Formula & Symmetry & Case & Method & Remark & Result \\
\hline
InGaZnO4 (amorphous) & - & Zn atom (bonded to 4 O at 1.96 to 2.11 Å), defect-free quenched configuration #2 & r2SCAN with semicore states & such values missed their lab check; a learned potential made the glass & ⁶⁷Zn quadrupole coupling C_Q (eQV_zz/h) 18.4 MHz \\
bare GaN (10-10) substrate & - & C atom (in C5H7O2; bonded to O and 2 C; one of 2 alike) of reacted acetylacetone (enol) (split into C5H7O2 (on Ga) and H (on N)), adsorbate coverage of 1.01 per nm² & PBEsol ΔSCF on r2SCAN+rVV10 geometries & its lab check passed, but had no case like this; other products may be lower; less sure, as electrons probably drifted into a level that the hole pulls down & C 1s core-level binding energy (CLBE, from the surface's pre-adsorption vacuum level, aligned to one measured peak) 291.83 eV \\
free-standing monolayer h-BN with a six-atom hole (one ring) whose 6 rim atoms each carry one H & - & in a periodic sheet of 72 atoms & r2SCAN+rVV10 & - & vacuum-referenced HOMO energy -6.09 eV; E_LUMO vs. vacuum -1.19 eV \\
SiMe2(NMe2)2 adsorbed on bare α-MoO3(010) & - & intact molecule, surface coverage 0.77 nm^-2 & rev-vdW-DF2//r2SCAN+rVV10 & not checked against measurements; the gap nearly closes, so it's sensitive to the cell and method; at best metastable, as a reacted form is lower in r2SCAN+rVV10 & Ead (negative values indicate attraction to the surface) -1.02 eV \\
Zr:HfO2, tetragonal P42/nmc, 75% cation-site substitution, dopants ordered into adjacent cation planes in turn perpendicular to the polar-phase b axis & - & fully relaxed Zr24Hf8O64 supercell & r2SCAN+rVV10 & not checked against measurements & K_VRH 199 GPa; Hill-averaged shear modulus 77 GPa \\
bare tungsten(110) & - & reaction Hf(MeCp)2Me(OMe) → Hf(MeCp)2(OMe)* + Me* (Hf(MeCp)2Me(OMe) = methoxo(methyl)bis(methylcyclopentadienyl)hafnium) at a full inhibitor layer of (dimethylamino)trimethylsilane (bound by SiMe3(NMe2) → SiC5H14N* + ½ H2; 2.0 per nm²), less one molecule per cell,, cell footprint 1.48 nm², gas pressure set to 10 Pa & transition-state theory on r2SCAN+rVV10 & not checked against measurements; from a constrained structure, not a true saddle; with estimated vibrations & Arrhenius activation energy of the surface reaction starting from the adsorbed state at 250 °C 0.16 eV; lg(A/s⁻¹) for the forward reaction of the adsorbed reactant, T = 250 °C 13.1; log10[k(250 °C)/s⁻¹] for the adsorbed precursor state reacting 11.5; lg(k_rev/s⁻¹), T = 250 °C 8.0; log10(forward TOF / s⁻¹) at 250 °C, without the back reaction 4.1 \\
the reaction SiCl2I* → SiClI* + Cl* on Ni-terminated δ-Ni2Si(100) (axes b < a < c) & - & - & harmonic transition-state theory on r2SCAN+rVV10//rev-vdW-DF2 & the same calculation in rev-vdW-DF2 missed its lab check on barriers; an adsorbate has partly split & log10 of the site-normalized backward rate constant in s⁻¹ at unit coverages, 300 °C 6.3 \\
polar orthorhombic (Pca21) Hf0.5Zr0.5O2 with Cd on 9.38% of the cation sites and compensating vacancies on 4.69% of the O sites & - & stress-free, one quasi-random Zr15Hf14Cd3O61 cell, single domain, axis 1 the long one and 3 along the polarization as counted from fluorite & r2SCAN+rVV10 & the polar phase is strongly distorted; a more distorted form of the stress-free polar phase is lower; functionals disagree widely & clamped-ion piezoelectric constant e33 0.43 C/m2; internal-strain contribution to the piezoelectric constant e33 -0.92 C/m2 \\
diamond cubic Si & Fd-3m & Zn on Si's site next to interstitial Fe, charge -1, spin 3/2, about C3v symmetry, nucleus: Si with 4 Si at 2.34 to 2.39 Å and 1 Fe at 2.46 Å, 2.46 Å from the atom with the most spin, mean of 3 alike & DD-PBE0 on HSE06 geometries & - & net spin within the atom's Voronoi cell 0.037 electrons \\
elementary step CH3OH* + * → CH3O* + H* on Mo(111) & - & - & RPBE//rev-vdW-DF2 & - & energy barrier for the surface reaction from the adsorbed initial state 0.54 eV; transition-state energy referenced to the vapor-phase reactant 0.15 eV \\
a-In–Ga–Zn–O with cation ratio In:Ga:Zn = 1:2:1 & - & O atom (bonded to 1 In, 2 Ga and 1 Zn; to 1 In, 1 Ga and 1 Zn without the defect; 2.39 Å from the defect) at interstitial H (charge -1; as H on metal; nearest metals Ga at 1.7 Å, Zn at 1.7 Å, Ga at 2.5 Å, Zn at 2.7 Å and Ga at 3.0 Å) & LAK on r2SCAN geometries & such values missed their lab check; a learned potential made the glass; usually not the lowest form at this charge; includes a lasting rearrangement of the glass & NQCC C_Q for ¹⁷O -2.50 MHz \\
gaseous OsOCl⁻ & - & singlet, anion of: chlorooxoosmium & ωB97X-D3(BJ) & - & Os–O distance 1.682 angstrom; Os–Cl distance 2.298 angstrom; Cl–Os–O interatomic angle 180 degrees \\
originally adsorbate-free bixbyite In2O3(111) following oxygen-to-fluorine exchange (3.4 O removed per nm², 2 F added per O removed) & - & A = 1.78 nm² per surface cell & r2SCAN+rVV10 & a rebuilt layer, which a real surface needn't reach & mean Bader charge of added F bonded to 2 In -0.77 e; average F–In bond length of added F bonded to 2 In 2.183 angstrom \\
ordered Si0.5Ge0.5 & No. 216 & PKA on the Si sublattice, PKA bonded to 4 Ge, 144-atom supercell, T = 0 K, recoil about 3° off [111] and 3° from the direction to a bonded neighbor, impact parameter 0.1 Å with the Ge atom 2.4 Å ahead & r2SCAN molecular dynamics & not checked against measurements & threshold displacement energy for any permanent damage 15.0 eV; Ed (Frenkel defect, not necessarily of the primary knock-on atom) 15.0 eV \\
clean (100) surface of TiN & - & reaction TiCl4 → TiCl3* + Cl*, slab cell with a surface area of 1.16 nm² & r2SCAN+rVV10 & not checked against measurements; the path was followed in a higher electronic state & ΔEr for forming the adsorbed products from the non-interacting reactants -3.37 eV \\
gaseous Ru(NH2)3 & - & name: triamidoruthenium & ωB97M-V//ωB97X-D3(BJ) & - & Ru(4d) character of the attached electron's orbital at the anion's equilibrium geometry 67 %; Ru(5s) character of the attached electron's orbital at the anion's equilibrium geometry 28 %; N(2p) character of the attached electron's orbital at the anion's equilibrium geometry 4 %; RMS radius of the excess-electron orbital in the relaxed anion 1.6 angstrom \\
the reaction IrH(PF3)4(g) + 1/2 HCOOH(g) → Ir(s) + 4 PF3(g) + 1/2 HCHO(g) + 1/2 H2O(g) & - & - & RPBE//rev-vdW-DF2 & this method missed its lab check, putting depositions too far uphill & ΔE_rxn (electronic) 1.84 eV; thermodynamic driving force as ΔG of reaction at 200 °C, each gas at 1 bar -1.06 eV; thermodynamic driving force as ΔG of reaction at 300 °C, each gas at 1 bar -1.61 eV; thermodynamic driving force as ΔG of reaction at 400 °C, each gas at 1 bar -2.15 eV \\
a-In–Ga–Zn–O with cation ratio In:Ga:Zn = 10:1:1 & - & O atom (bonded to 3 In and 1 Zn; 3.59 Å from the defect) at interstitial H (charge +1; as a hydroxyl; nearest metals In at 2.5 Å, In at 2.6 Å, Zn at 2.8 Å, In at 3.1 Å and Ga at 3.3 Å) & DFT-r2SCAN & such values missed their lab check; a learned potential made the glass & NQCC C_Q for ¹⁷O 2.90 MHz; EFG asymmetry parameter η 0.48 \\
gaseous InMe2(NMe3) & - & name: dimethyl(trimethylamine)indium & binary-encounter-Bethe (BEB) theory on Hartree-Fock orbitals with an ωB97M-V threshold & not checked against measurements & maximum of the total ionization cross section σ_ion(E) for electron collisions 20.9 Å²; position of the maximum in the electron ionisation cross-section 74 eV \\
Si–Sn hydrolysis (cluster: Si(OH)3-SnH3, model for: SiGeSn, reagent and solvent: water) & - & pure water, 3 explicit water molecules added, via the associative pathway & r2SCAN-D4/SMD//B3LYP-D4 & this method missed its lab check & relative Gibbs energy of the pre-reactive complex (25 °C, separated reactants as zero) 5.6 kJ mol⁻¹; G_rel of the 1st TS (forming Si–O bond, 25 °C, zero at separated reactants) 54.3 kJ mol⁻¹; relative Gibbs energy of intermediate 1 (adduct, 25 °C, separated reactants = 0) 41.8 kJ mol⁻¹; Gibbs free energy change ΔG on going from the separated reactants to the second TS (Si–Sn scission) at 25 °C 52.1 kJ mol⁻¹; G(INT2) − G(separated reactants) at 25 °C (bond broken, new group on the center) 16.8 kJ mol⁻¹; Gibbs energy ΔG of transition state 3 (silicon–oxygen bond formation) at 25 °C with respect to the reactants at infinite separation 42.0 kJ mol⁻¹ \\
pair of neutral Ge and Tl atoms in vacuum & - & lowest state found, a positive value means Tl is the positive end of the dipole & scalar-relativistic r2SCAN & - & dipole moment function μ(R) at R = 0.8 Å -2.56 D; dipole moment function μ(R) at R = 0.9 Å -1.20 D; dipole moment function μ(R) at R = 1 Å -0.37 D; dipole moment function μ(R) at R = 1.1 Å -0.30 D; dipole moment function μ(R) at R = 1.2 Å 0.16 D; dipole moment function μ(R) at R = 1.3 Å 0.47 D \\
dried a-SiO2 with strained, exposed Si sites and 1.4 free OH/nm² & - & reaction RuO4 → RuO3* + O* (opening one of the surface's Si-O bonds), slab cell with a surface area of 1.45 nm² & rev-vdW-DF2//r2SCAN+rVV10 & r2SCAN+rVV10 missed its lab check on barriers; a higher saddle may lie on the way; an unconfirmed saddle; one patch of a glass that a learned potential made; the slab has a lower form & ETS − EIS, with the adsorbed state as initial state (IS) 0.69 eV; ETS relative to the separated reactants 0.05 eV \\
gas-phase dissociation IrCp(CO)(NH3)⁺ → Ir(CO)(NH3) + Cp⁺ & - & - & ωB97M-V//ωB97X-D3(BJ) & not checked against measurements & energy change on dissociation at 0 K 5.24 eV \\
a-In–Ga–Zn–O with cation ratio In:Ga:Zn = 5:1:6 & - & O atom (of a hydroxyl; neighbours Zn at 1.90 Å (which has 4 O), In at 2.34 Å (4 O); H at 0.971 Å; 0.97 Å from the defect) at interstitial H (charge -1; as a hydroxyl; nearest metals Zn at 2.3 Å, Zn at 2.4 Å, In at 2.7 Å, In at 2.7 Å and In at 3.1 Å) & LAK ΔSCF on r2SCAN geometries & a learned potential made the glass; metals trap two of the electrons, and in HSE06 such forms are almost never as stable as charge +1; includes a lasting rearrangement of the glass; without the cell's charged background, about 0.2 eV higher per unit of positive charge & O 1s core-level binding energy shift relative to the O average in the defect-free film 0.76 eV \\
ZnS (zinc(II) sulfide) & No. 216 & anti-phase boundary on the (110) plane, laterally shifted from the ideal geometry, 3% out-of-plane tension, constant-stress work term included, 32 Å between periodic faults & TASK on r2SCAN geometries & not checked against measurements & calculated band gap reduction 2.219 eV; ΔEv relative to the perfect crystal 1.193 eV; conduction-band-edge shift with respect to the defect-free crystal, ΔE_CBM -1.027 eV \\
clean (110) surface of AlAs & - & reaction Mg (adatom) + Al (top layer) → Mg (top layer) + Al (adatom) (an adatom's exchange into the top layer), lateral cell area of 1.36 nm² & r2SCAN+rVV10 & - & ΔZPE of reaction 0.00 eV \\
tBuNH2 adsorbed on hydroxylated α-Al2O3(0001), with 15.3 bridging OH per nm² & - & intact molecule, surface coverage 0.73 nm^-2 & HSE06-D3//r2SCAN+rVV10 & not checked against measurements & Ead (negative values indicate attraction to the surface) -0.69 eV \\
N2O on the bare (110) surface of rutile TiO2 & - & intact molecule, surface coverage 0.87 nm^-2 & RPBE-D3//r2SCAN+rVV10 & depends on the slab's thickness & Ead (negative values indicate attraction to the surface) -0.31 eV \\
gas-phase reaction SiI3OCH3 → SiI2OCH3 + I & - & - & a collision-limit estimate on CCSD(T)//PBE0-D3(BJ) with Lindemann falloff & not checked against measurements & log10 of the upper-bound rate coefficient in s⁻¹ (300 °C, 100 Pa N2 buffer gas) -9.5 \\
monoclinic zirconium oxide & No. 14 & Si on the O site (SiO), Wyckoff position 4e, coordinated by 3 Zr and 1 O at an average distance of 2.21 Å & DFT-HSE06 & - & minimum Si–O interatomic distance in charge state 0 1.75 angstrom; displacement of Si from the lattice site in charge state 0 1.29 angstrom; minimum Si–Zr interatomic distance in charge state -2 2.46 angstrom; displacement of Si from the lattice site in charge state -2 1.16 angstrom; minimum Si–Zr interatomic distance in charge state -3 2.44 angstrom; displacement of Si from the lattice site in charge state -3 1.31 angstrom \\
O at an interstitial site in amorphous Ga-Zn oxide (Ga:Zn = 5:1 at. ratio) & - & at a site where it rests at charge 0 as a peroxide ion, with O bonded to Ga at 1.82 Å, and O bonded to Zn at 1.92 Å, Ga at 1.92 Å & DFT-HSE06 & a learned potential made the glass; not checked against measurements, and a related check on crystals missed; the RPA puts such levels lower in energy; one site in one model & charge-state transition level (0/2−) under the CBM 1.74 eV \\
cyclo[CH(CH2CH3)CH2CH2CH2CH2]* → cyclo[C(CH2CH3)CH2CH2CH2CH2]* + H* on CsCl-type RuSi(110) with mixed Ru/Si termination & - & - & r2SCAN+rVV10//rev-vdW-DF2 & not checked against measurements & ΔrE for separately adsorbed species 0.80 eV \\